Calculated properties

tetragonal Pt₁₇AuAg₉ (I4mm, no. 107)
functional: r2SCAN+SOC
density of electronic states g(E) within roughly 0.4 eV on either side of the Fermi level: 0.805 states/eV per atom

orthorhombic TaTiNb₅Pd (Immm, no. 71)
functional: GGA-PBEsol
density of electronic states g(E) within roughly 0.4 eV on either side of the Fermi level: 1.219 states/eV per atom
formation energy referenced to the I4/mmm phases of Ta₂Nb₅Pd and Ti₂Nb₅Pd: 0.408 meV atom⁻¹

monoclinic Sb₄P₃Se (Pm, no. 6)
functional: OFR2
density of electronic states g(E) within roughly 0.4 eV on either side of the Fermi level: 0.372 states/eV per atom

orthorhombic SnGe₅ (Pmm2, no. 25), v_Ge⁰ defect (site 7 of 7), 24 atoms per supercell
functional: r2SCAN+SOC
density of electronic states g(E) within roughly 0.4 eV on either side of the Fermi level: 0.253 states/eV per atom

antiperovskite Sm₃AlC, Sn_Al defect, 1 out of 8
functional: HSE
density of electronic states g(E) within roughly 0.4 eV on either side of the Fermi level: 0.502 states/eV per atom
spin polarization near the Fermi level: 21.22 %
total spin moment ms of the cell: 122.6 μ_B
maximum local spin moment: 5.028 μ_B

hexagonal Pt₂Sn₃ (P6₃/mmc, no. 194), Cu_Pt defect, 25% Cu substitution
functional: vdW-DF3-opt2
density of electronic states g(E) within roughly 0.4 eV on either side of the Fermi level: 0.342 states/eV per atom

cubic Laves phase PuIr₂, Hf_Pu defect, 1 out of 8
functional: DFT-LDA
density of electronic states g(E) within roughly 0.4 eV on either side of the Fermi level: 2.043 states/eV per atom
spin polarization near the Fermi level: 65.82 %
total spin moment ms of the cell: 33.3 μ_B
maximum local spin moment: 4.685 μ_B

tetragonal ScV₃Ru₄ (P4/mmm, no. 123)
functional: r²SCAN
density of electronic states g(E) within roughly 0.4 eV on either side of the Fermi level: 1.160 states/eV per atom

orthorhombic Rh₂Si (Pnma, no. 62), Al_Si defect, 1 out of 8
functional: HSE
density of electronic states g(E) within roughly 0.4 eV on either side of the Fermi level: 0.464 states/eV per atom

cubic SrYPb₆ (Fm3̄m, no. 225)
functional: WC
density of electronic states g(E) within roughly 0.4 eV on either side of the Fermi level: 0.467 states/eV per atom

rhombohedral Zr₂Nb₃Fe (R3̄m, no. 166), Sc_Nb defect, 8.33% Sc substitution
functional: TASK
density of electronic states g(E) within roughly 0.4 eV on either side of the Fermi level: 0.786 states/eV per atom

Ta2Mo2SSe6I (Cm), far pair
functional: r2SCAN+D3(BJ)
remark: doubtful: the average over energy may be far from the value at the Fermi level itself, and can even change the other way
density of electronic states g(E) within roughly 0.4 eV on either side of the Fermi level: 0.347 states/eV per atom

FeAl (Pm-3m), Pt substituting for Fe, 6.25% Pt
functional: GGA-PBEsol
density of electronic states g(E) within roughly 0.4 eV on either side of the Fermi level: 1.062 states/eV per atom
spin polarization near the Fermi level: -55.34 %
total spin moment ms of the cell: 9.41 μ_B
maximum local spin moment: 0.828 μ_B

trigonal Ca₃Cu₂Ni₂As₄ (P3̄m1, no. 164)
functional: DFT-LDA
density of electronic states g(E) within roughly 0.4 eV on either side of the Fermi level: 0.383 states/eV per atom

orthorhombic Sc₄AsP₂S (Cmmm, no. 65)
functional: rMS-RPBEl
density of electronic states g(E) within roughly 0.4 eV on either side of the Fermi level: 0.235 states/eV per atom

AgRh5Se8 (F-43m), Te substituting for Se (next to 4 Rh), 3.12% Te
functional: LAK
density of electronic states g(E) within roughly 0.4 eV on either side of the Fermi level: 0.495 states/eV per atom

monoclinic BaCaMg (C2/m, no. 12), Zn_Mg defect, 1 out of 12
functional: SG4
remark: doubtful: the average over energy may be far from the value at the Fermi level itself, and can even change the other way
density of electronic states g(E) within roughly 0.4 eV on either side of the Fermi level: 1.235 states/eV per atom

Ba3Sc2NbO9 (P-3m1), neutral Sc vacancy, 30-atom cell
functional: AM05
density of electronic states g(E) within roughly 0.4 eV on either side of the Fermi level: 0.879 states/eV per atom

tetragonal MgRh₄ZnGa₂ (P4/mmm, no. 123)
functional: optPBE-vdW
density of electronic states g(E) within roughly 0.4 eV on either side of the Fermi level: 0.326 states/eV per atom

tetragonal Ca₂Pd₄AlGe₃ (P4̄m2, no. 115), v_Pd⁰ defect (site 3 of 3), 30 atoms per supercell
functional: GGA-PBEsol
density of electronic states g(E) within roughly 0.4 eV on either side of the Fermi level: 0.512 states/eV per atom

orthorhombic Sr₂Pt₅Ag₅ (Pmmm, no. 47), Al_Pt defect (next to 5 Ag and 3 Pt), 1 out of 10
functional: HSE
density of electronic states g(E) within roughly 0.4 eV on either side of the Fermi level: 0.264 states/eV per atom

tetragonal Pt₂NiAl₃ (P4̄m2, no. 115), Zn_Pt defect, 1 out of 8
functional: HSE12s
density of electronic states g(E) within roughly 0.4 eV on either side of the Fermi level: 0.376 states/eV per atom

tetragonal La₄Fe₂AlGaC₂ (I4/mmm, no. 139)
functional: GGA-PBEsol
density of electronic states g(E) within roughly 0.4 eV on either side of the Fermi level: 0.723 states/eV per atom
spin polarization near the Fermi level: -2.83 %
arithmetic mean of the Voigt and Reuss shear moduli: 41.71 GPa
E_VRH: 108.4 GPa
highest Gamma-point phonon wavenumber of the calculated cell: 736.0 cm^-1
maximum local spin moment: 0.519 μ_B

tetragonal In (I4/mmm, no. 139), Bi_In defect, 1 out of 32
functional: optPBE-vdW
density of electronic states g(E) within roughly 0.4 eV on either side of the Fermi level: 0.466 states/eV per atom